Computed values

PET-OMat-S (machine-learned potential) run on ordered ReS1.5Se0.5 (R3m) (remark: doubtful: it includes the strain energy of another functional's geometry) finished: formation energy = -0.21 eV per atom
AM05 run on Zn4HfSnO8 (P2/m) (remark: doubtful: it includes the strain energy of another functional's geometry) finished: formation energy = -1.82 eV per atom
rev-vdW-DF2 run on ScB3N4 (C2/m) finished: formation energy = -1.12 eV per atom
MACE-MPA-0 (machine-learned potential) run on breithauptite (NiSb) (P6_3/mmc) finished: formation energy = -0.28 eV per atom; vs experiment: formation enthalpy = -20 kcal/mol, or -0.434 eV/atom (298 K)
r2SCAN run on GeHfO3 (Amm2) finished: formation energy = -2.62 eV per atom
LDA run on LaHfPt2 (Amm2) finished: formation energy = -0.98 eV per atom
r2SCAN run on SbNbO4 (P-1) finished: formation energy = -2.26 eV per atom
r2SCAN+D3(BJ) run on sillimanite (Al2SiO5) (remark: doubtful: it includes the strain energy of another functional's geometry) finished: formation energy = -3.28 eV per atom; vs experiment: formation enthalpy = -2589.1 kJ/mol (sillimanite, 298 K)
LDA run on KAlZr2O6 (Amm2) finished: formation energy = -3.14 eV per atom
SevenNet-l3i5 (machine-learned potential) run on Sc6GaN7 (Immm) finished: formation energy = -1.67 eV per atom
PBE+U run on Ni2FeNbO6 (R3) finished: formation energy = -1.98 eV per atom
PBE run on In3Ag5O4 (Cmmm) finished: formation energy = -0.46 eV per atom